Calculated properties

ThHfCl8 (I-4m2) / PBE0+SOC (remark: doubtful: it includes the strain energy of another functional's geometry) / mixing energy relative to ThCl4 and HfCl4 in the I41/amd structure 17.13 meV atom⁻¹